Simulation summary

With PBE0-D3(BJ), we obtain for the gas-phase reaction [Ga(NEtMe)]2 → 2 Ga(NEtMe) (remark: not checked against measurements) a dissociation enthalpy at 298 K of 86.3 kJ/mol and a reaction entropy at 298 K and 1 bar of 193 J/(mol K). Calculations on the gas-phase reaction [B(SMe)3]2 → 2 B(SMe)3 with ωB97M(2)//PBE0-D3(BJ) (remark: not checked against measurements; the dimer is a loose pair) yield a dissociation enthalpy at 298 K of 32.9 kJ/mol. With PBE0-D3(BJ), we obtain for the gas-phase reaction [GaH2(OH)]2 → 2 GaH2(OH) (remark: not checked against measurements) a dissociation enthalpy at 298 K of 174.3 kJ/mol and a reaction entropy at 298 K and 1 bar of 182 J/(mol K). Calculations on the gas-phase reaction [Re(CO)5]2 → 2 Re(CO)5 with ωB97M-V//PBE0-D3(BJ) (remark: not checked against measurements; the dimer is a loose pair) yield a dissociation enthalpy at 298 K of 246.3 kJ/mol, a Gibbs energy of reaction at 298 K and 1 bar of 182 kJ/mol, a Gibbs energy of reaction at 500 K and 1 bar of 135 kJ/mol and a Gibbs energy of reaction at 700 K and 1 bar of 89 kJ/mol. With r2SCAN-D4//PBE0-D3(BJ), we obtain for the gas-phase reaction [B(tBu)3]2 → 2 B(tBu)3 (remark: not checked against measurements; the dimer is a loose pair) a dissociation enthalpy at 298 K of 15.6 kJ/mol. With ωB97M(2)//PBE0-D3(BJ), we obtain for the gas-phase reaction [Pb(NEt2)2]2 → 2 Pb(NEt2)2 (remark: not checked against measurements) a dissociation enthalpy at 298 K of 148.3 kJ/mol. With PBE0-D3(BJ), we obtain for the gas-phase reaction [GaCl2(OH)]2 → 2 GaCl2(OH) (remark: not checked against measurements) a dissociation enthalpy at 298 K of 194.4 kJ/mol and a reaction entropy at 298 K and 1 bar of 203 J/(mol K). Calculations on the gas-phase reaction Al2H2(CH3)4 → 2 AlH(CH3)2 with rev-vdW-DF2//PBE0-D3(BJ) (remark: not checked against measurements) yield a dissociation enthalpy at 298 K of 136.5 kJ/mol.